Simulation summary

Compound	Symmetry	Functional	Remark	Formation energy [eV per atom]
Cu3Ta13	Amm2	PET-MAD-S 1.6 (machine-learned potential)	-	0.09
TaW3SSe7	P3m1, no. 156	r2SCAN+D3(BJ)	-	-0.72
Ba4Hf3Se10	I4/mmm	r2SCAN+D3(BJ)	-	-1.95
PdIn2Br4Cl2	I4/mmm, no. 139	DFT (r2SCAN)	-	-0.71
TiRhCu2	I4/mmm, no. 139	DFT (r2SCAN)	-	-0.41
Ti2MoIr2CoAl2	P-4m2, no. 115	DFT (r2SCAN)	doubtful	-0.76
Fe7Ir	P4/mmm, no. 123	hybrid DFT (HSE06)	-	-0.15
In3B2As2Sb3	Cm, no. 8	vdW-DF2	doubtful: it includes the strain energy of another functional's geometry	0.31